{"formula": "ZrSc₂Pt₃In₃", "sg": "Amm2", "xc": "r2SCAN+D3(BJ)", "formation energy [eV/atom]": -1.0}
{"formula": "Au3Cu3P2S8", "sg": "P1", "xc": "PET-OMat-S (machine-learned potential)", "formation energy [eV/atom]": -0.1}
{"formula": "Au5NiP", "sg": "P4/mmm", "xc": "r2SCAN meta-GGA", "formation energy [eV/atom]": 0.2}
{"formula": "Sc4PtCu2Ga", "sg": "R-3m", "xc": "TM", "remark": "doubtful: it includes the strain energy of another functional's geometry", "formation energy [eV/atom]": -0.6}
{"formula": "Y₂Ag₄In₃", "sg": "P-3m1", "xc": "PET-OMat-S (machine-learned potential)", "formation energy [eV/atom]": -0.3}
{"formula": "PtIr₂Ge₄", "sg": "R-3m", "xc": "r2SCAN meta-GGA", "formation energy [eV/atom]": -0.3}
{"formula": "Cu₂CaGeS₂Te₂", "sg": "P1", "xc": "DFT (PBEsol)", "formation energy [eV/atom]": -0.6}
{"formula": "TiNbAl₆", "sg": "Cmmm", "xc": "DFT-LDA", "remark": "doubtful: it includes the strain energy of another functional's geometry", "formation energy [eV/atom]": -0.4}
{"formula": "Hf₄MgN₂O", "sg": "P-6m2", "xc": "MS0", "formation energy [eV/atom]": -1.4}
{"formula": "AgCd₂AlSe₄", "sg": "I-42m", "xc": "DFT (PBEsol)", "formation energy [eV/atom]": -0.6}
{"formula": "Sc₄Ni", "sg": "I4/m", "xc": "PET-OMat-S (machine-learned potential)", "formation energy [eV/atom]": -0.2}
{"formula": "MgLaNi₂Sn₂", "sg": "P-3m1", "xc": "LAK", "remark": "doubtful: it includes the strain energy of another functional's geometry", "formation energy [eV/atom]": -0.4}
{"formula": "KCd₂Mg₂As₃", "sg": "R-3m", "xc": "MACE-MPA-0 (machine-learned potential)", "formation energy [eV/atom]": -0.4}
{"formula": "C₆H₅IN₂", "sg": "P-1", "xc": "DFT-LDA", "formation energy [eV/atom]": -0.1}
{"formula": "Ag₂InBS₄", "sg": "I-4", "xc": "optPBE-vdW", "formation energy [eV/atom]": -0.4}
{"formula": "Ga₄AlAs₂Sb₃", "sg": "Imm2", "xc": "DFT (PBEsol)", "formation energy [eV/atom]": -0.2}
{"formula": "WIr₂Co", "sg": "P4/mmm", "xc": "DFT (PBEsol)", "formation energy [eV/atom]": -0.2}
{"formula": "Mn₅Ir", "sg": "Cmmm", "xc": "optB86b-vdW", "remark": "doubtful: it includes the strain energy of another functional's geometry", "formation energy [eV/atom]": 0.1}
{"formula": "La₅Pb₂O₁₂", "sg": "C2/m", "xc": "SevenNet-0 (machine-learned potential)", "formation energy [eV/atom]": -2.6}
{"formula": "Ba₂TiBiSe₆", "sg": "R-3", "xc": "PET-OMat-S (machine-learned potential)", "formation energy [eV/atom]": -1.1}
{"formula": "Hf₃NbN", "sg": "Pm-3m", "xc": "r2SCAN meta-GGA", "formation energy [eV/atom]": -0.8}
{"formula": "In₆N₄PAs", "sg": "P3m1", "xc": "DFT (PBEsol)", "formation energy [eV/atom]": 0.1}
{"formula": "La₆CuAgAl₆Si₄", "sg": "P-62m", "xc": "DFT (PBEsol)", "formation energy [eV/atom]": -0.6}
{"formula": "C₈H₆BrN", "sg": "P-1", "xc": "rVV10", "formation energy [eV/atom]": -0.1}